DFT results

KYTe2 in R-3m
functional: the study of doping limits (r2SCAN+rVV10, against HSE06's band edges)
E_F − E_V at the p-type doping limit: -0.31 eV
n-type Fermi-level limit below E_C: -0.77 eV